Task: estimate the PBEsol result for Ga2CO (#156) (remark: without LO-TO splitting).
Answer: highest optical phonon frequency at Γ 653 cm⁻¹

Task: estimate the PET-OMat-S+D3(BJ) (machine-learned potential) result for BiSbSeTe2 (#160) (remark: without LO-TO splitting).
Answer: highest optical phonon frequency at Γ 171 cm⁻¹

Q: What does PBEsol give for WGeSi (#107) (remark: without LO-TO splitting)?
A: The highest optical phonon frequency at Γ is 373 cm⁻¹.

Task: estimate the PET-OMat-S+D3(BJ) (machine-learned potential) result for SnZnSe2 (R3m) (remark: without LO-TO splitting).
Answer: highest optical phonon frequency at Γ 238 cm⁻¹